Computed values

WC run on TiCa4SiO8 (space group Cmmm, no. 65) finished: computed band gap = 2.84 eV
HSE06 run on beta-Y2Si2O7 finished: computed band gap = 6.62 eV
HSE06 run on HgBH5 (space group C2/c) (remark: doubtful: two programs disagree under PBEsol) finished: computed band gap = 1.53 eV
CAM-B3LYP run on ordered Zr0.5Hf0.5S1.75Se0.25 (space group Cm, no. 8), under 4 GPa finished: computed band gap = 3.46 eV
HSE06 run on Bi2TeO6 (space group Cmce) finished: computed band gap = 2.79 eV
HSE06+D3(BJ) run on 1T-NbSe2, +2.4% [1-100] uniaxial strain, lateral dimensions fixed finished: computed band gap = 0.00 eV [expt.: unstrained NbSe2 (trigonal prismatic polymorph): band gap 0 eV (a metal, no gap)]
HSE06 run on 2H-ScCuO2 (space group P63/mmc), +0.75% uniaxial strain along [0001] finished: computed band gap = 3.73 eV [expt.: unstrained ScCuO2 (phase not stated): band gap 3.5 eV]
Hartree-Fock run on PtCaO3 (space group P6_3mc, no. 186) finished: computed band gap = 12.96 eV
HSE06+D3(BJ) run on As2Te5 (space group C2/m), +1% biaxial strain in the (100) plane finished: computed band gap = 0.00 eV
HSE06 run on beta-SnS (space group Cmcm, no. 63), biaxially strained by +3% in the (001) plane finished: computed band gap = 0.75 eV [expt.: unstrained SnS (orthorhombic, Pnma): band gap 1.08 eV]
HSEsol run on Ag6SrF8 (space group R-3, no. 148) finished: computed band gap = 2.31 eV
optB88-vdW run on Ru2MoZr3Si3 (space group Amm2, no. 38), -1.5% [001] uniaxial strain, lateral dimensions fixed finished: computed band gap = 0.00 eV
HSE06 run on ZnMg2S2Se (space group Cmc2_1, no. 36) finished: computed band gap = 3.85 eV
HSE12 run on LaMg2Sr (space group Fm-3m, no. 225) finished: computed band gap = 0.00 eV
vdW-DF2 run on FeV2TeS5 (space group Cm) finished: computed band gap = 0.00 eV
LDA run on SeTe (space group C2/m), +2% biaxial strain in the (001) plane finished: computed band gap = 0.00 eV [expt.: unstrained Se0.5Te0.5 (alloy, P3121): optical gap 0.75 eV (approximate, nominal composition, optical absorption)]
HSE06 run on ordered Ga0.2Al0.8As0.4Sb0.6 (space group I-4m2, no. 119), biaxially strained by -0.5% in the (001) plane finished: computed band gap = 1.58 eV
MS-PBEl run on In4NSb3 (space group I222, no. 23) finished: computed band gap = 0.00 eV
HSE06 run on Sn2Si5C (space group I-4, no. 82), biaxially strained by +3.6% in the (001) plane finished: computed band gap = 0.30 eV
HSE06 run on SnPb4S4Te (space group I4mm, no. 107), uniaxial [100] strain of +1% finished: computed band gap = 0.82 eV
sX-LDA run on PtTa3 (space group Cmmm, no. 65), under 8 GPa finished: computed band gap = 0.00 eV [expt.: PtTa3 (A15, Pm-3n) at ambient pressure: band gap 0 eV (a metal, no gap)]
SOGGA run on CoFeMn2C4 (space group I-4, no. 82), uniaxial [001] strain of -2.4% finished: computed band gap = 0.00 eV
optB86b-vdW run on TiZnGa2 (space group P4/mmm) finished: computed band gap = 0.00 eV
LDA run on Sn2Zn2GeO8 (space group C2/m, no. 12) finished: computed band gap = 1.52 eV